DFT results

Crystal  Symmetry  Case  Functional  Remark  Result
Mg<sub>2</sub>TiRh<sub>4</sub>In  No. 123  V<sub>Ti</sub>[0], 32-atom supercell, referenced to the pure elements  HSE06  doubtful: it includes the strain energy of another functional's geometry  defect formation energy 5.12 eV
Al<sub>2</sub>Ti<sub>2</sub>GeO<sub>9</sub>  No. 12  S<sub>O</sub> (site 3 of 7), 1/18 substitution  HSE06  -  theoretical maximum gap around the Fermi energy 1.545 eV; theoretical occupied-unoccupied gap 1.545 eV
NdRuAsO  P4/nmm  (100) surface, 4.0 Å film  PBEsol  -  WF 4.24 eV
CrN  No. 139  Mn<sub>Cr</sub>, 1/16 substitution  M11  -  total spin moment m<sub>s</sub> of the cell 1 μ_B; maximum site-projected spin moment 3.905 μ_B
R-phase BiFeO<sub>3</sub>  -  Te<sub>Bi</sub>, 1/6 substitution  DSH  -  theoretical maximum gap around the Fermi energy 1.750 eV; theoretical occupied-unoccupied gap 1.455 eV; total spin moment m<sub>s</sub> of the cell 1 μ_B; maximum site-projected spin moment 4.333 μ_B
Ba3SrLa4N4Se4  P1  -  AM05  -  theoretical electronic band gap 1.30 eV
ScInAl<sub>6</sub>N<sub>8</sub>  No. 156  V<sub>N</sub>[0] (site 4 of 8), calculated in a cell of 48 atoms  MGGAC  doubtful: the moment doesn't fit the electron count, so bands are partly filled on this k-mesh  total spin moment m<sub>s</sub> of the cell 0.658 μ_B; maximum site-projected spin moment 0.042 μ_B
AuGaSe<sub>2</sub>(101) surface  No. 84  8.8 Å thin film  LDA  -  theoretical electronic band gap 1.97 eV
Sr<sub>2</sub>Ag<sub>2</sub>PBi  No. 156  V<sub>Sr</sub>[0] (site 2 of 2), 24-atom supercell, referenced to the pure elements  HSE06  doubtful: it includes the strain energy of another functional's geometry  defect formation energy 3.14 eV
Ba<sub>3</sub>Zn<sub>2</sub>P<sub>4</sub>  No. 12  -  PBEsol  -  modulus of rigidity (Hill average) 32.35 GPa; VRH-averaged elastic modulus E 80.29 GPa; polycrystalline Poisson's ratio ν (Hill average) 0.241; isotropic aggregate V<sub>P</sub> 4.381 km/s; transverse sound velocity v<sub>t</sub> of the polycrystalline aggregate 2.558 km/s; θ<sub>D</sub> from elastic constants 289.3 K
NdNiSb<sub>2</sub>(100) surface  No. 129  4.3 Å thin film  PBEsol+SOC  -  net magnetization 0.83 μ_B/atom
BeNa2SiSe4  I-4  -  r2SCAN  -  cell volume per atom 23.5 A^3/atom
CrCo(001) surface  No. 51  17.2 Å thin film  MACE-MPA-0 (machine-learned potential)  -  γ<sub>surf</sub> 2.63 J/m^2
TaIrSi  No. 216  Os<sub>Ir</sub>, 1/16 substitution  SG4  -  energy of substitution 1.61 eV
Y<sub>2</sub>TaNbN<sub>4</sub>O<sub>2</sub>  No. 5  -  PBEsol  -  bulk elastic modulus 211 GPa
Y<sub>2</sub>CuTe(110) surface  No. 63  7.9 Å thin film  TASK  -  electronic density of states near the Fermi level (within about 0.2 eV) 0.770 states/eV per atom
Zr<sub>3</sub>Pt<sub>2</sub>PdAlIn<sub>2</sub>  No. 38  -  HSE06  -  E<sub>f</sub> -1.00 eV per atom
Nb2TiGe2  P4/mbm  -  WC  doubtful: it includes the strain energy of another functional's geometry  E<sub>f</sub> -0.58 eV per atom
ordered Cd<sub>0.625</sub>Zn<sub>0.375</sub>S  No. 156  V<sub>Cd</sub>[0] (site 4 of 5), 48-atom supercell, referenced to the pure elements  SOGGA  doubtful: it includes the strain energy of another functional's geometry  defect formation energy 3.96 eV
V<sub>2</sub>CdCl<sub>6</sub>  No. 12  Ti<sub>V</sub>, 1/6 substitution  rVV10  not the ground state  energy of substitution -0.60 eV
Ba<sub>4</sub>PtPd<sub>2</sub>  No. 122  V<sub>Pt</sub>[0], 28-atom supercell, referenced to the pure elements  PBEsol  -  defect formation energy 1.17 eV
Ca<sub>3</sub>AsP<sub>2</sub>  No. 189  N<sub>i</sub>[0], calculated in a cell of 36 atoms  DD-r2SCANH  -  total spin moment m<sub>s</sub> of the cell 1 μ_B; maximum site-projected spin moment 0.152 μ_B
Ru  No. 166  V<sub>Ru</sub>[0] (site 1 of 2), 36-atom supercell, referenced to the pure elements  PET-OMAD-S (machine-learned potential)  -  defect formation energy 2.89 eV
TeSO<sub>4</sub>  No. 46  -  PBEsol  doubtful: two programs disagree under PBEsol  hole eff. mass (directional harmonic avg.) 2.765 m_0
Ti<sub>4</sub>CoZn<sub>3</sub>  No. 123  V<sub>Co</sub>[0], calculated in a cell of 32 atoms  r2SCAN+rVV10  doubtful: a missing or small moment may come from starting with too little spin, or none  electronic density of states near the Fermi level (within about 0.4 eV) 0.833 states/eV per atom
Ir<sub>2</sub>Rh<sub>7</sub>  No. 162  -  PBEsol  -  elastic stiffness coefficient c<sub>33</sub> 624.9 GPa; elastic stiffness coefficient c<sub>44</sub> 170.5 GPa; polycrystalline Poisson's ratio ν (Hill average) 0.250; isotropic aggregate V<sub>P</sub> 6.172 km/s; transverse sound velocity v<sub>t</sub> of the polycrystalline aggregate 3.564 km/s; θ<sub>D</sub> from elastic constants 493.2 K
Nb<sub>4</sub>AuZnC<sub>2</sub>  No. 187  Nb<sub>Au</sub>[0], calculated in a cell of 32 atoms  BLYP  -  electronic density of states near the Fermi level (within about 0.4 eV) 0.598 states/eV per atom
ordered SrTe<sub>1.5</sub>Se<sub>0.5</sub>  No. 1  -  PBEsol  -  mixing enthalpy with respect to C2/c SrSe<sub>2</sub> and C2/c SrTe<sub>2</sub> 15.71 meV atom⁻¹
Nb₄TaAlMo₂  No. 123  -  PBEsol  -  cell volume per atom 16.7 A^3/atom
LaAg2Al2  I4/mmm  (100) surface, 6.7 Å film  HSE12s  -  WF 3.62 eV
Ta<sub>2</sub>Nb<sub>10</sub>Sn<sub>3</sub>As  No. 47  Pb<sub>Sn</sub> (next to 10 Nb and 2 Ta), 1/6 substitution  r2SCAN+SOC  -  electronic density of states near the Fermi level (within about 0.4 eV) 0.928 states/eV per atom
HfNbSnS6  P312  sheet, 2 layers  MS0  -  WF 5.79 eV